Simulation summary

With r2SCAN meta-GGA, we obtain for an intermetallic Co3Ni2Ga(22-1) slab (space group C2/m, no. 12) a surface formation energy of 1.9 J m-2.

Calculations on a Na2Ca11Mg21Ga2O36(10-11) slab (space group P3m1, no. 156) with r2SCAN meta-GGA (remark: may be polar) yield a surface formation energy of 2.1 J m-2.

Calculations on the (001) surface of RhTa7Nb7TcO40 (space group Cm) with r2SCAN meta-GGA yield a surface formation energy of 0.7 J m-2.

Calculations on a (11-21)-oriented surface of yttrium cobalt boride YCo4B (space group P6/mmm, no. 191) with r2SCAN meta-GGA yield a surface formation energy of 2.2 J m-2.

Calculations on a (301)-oriented surface of zinc beryllium selenide ZnBe15Se16 (space group C2/m, no. 12) with r2SCAN meta-GGA (remark: perhaps lowered by a distortion) yield a surface formation energy of 0.1 J m-2.

With r2SCAN meta-GGA, we obtain for a (100)-oriented surface of silver copper oxide AgCu2O4 (space group P2_1/c, no. 14) a surface formation energy of 0.8 J m-2.

With r2SCAN meta-GGA, we obtain for an intermetallic YRh5(11-22) slab (space group P6/mmm, no. 191) a surface formation energy of 2.0 J m-2.

With r2SCAN meta-GGA, we obtain for a (001)-oriented surface of lanthanum scandium oxide LaSc3O5 (space group Cmcm, no. 63) a surface formation energy of 1.1 J m-2.

Calculations on an intermetallic Zr6Pd16Ga7(331) slab (space group Fm-3m, no. 225) with r2SCAN meta-GGA yield a surface formation energy of 1.6 J m-2.

Calculations on the (0001) surface of B8O (space group R3m) with r2SCAN meta-GGA (remark: may be polar) yield a surface formation energy of 3.4 J m-2.

Calculations on the (30-1) surface of Sr3TeS2 (space group C2/m) with r2SCAN+rVV10 yield a surface formation energy of 0.5 J m-2.

With DFT (PBEsol), we obtain for a (001)-oriented surface of niobium molybdenum oxide Nb2MoO3 (space group P4/mmm, no. 123) a surface formation energy of 1.8 J m-2.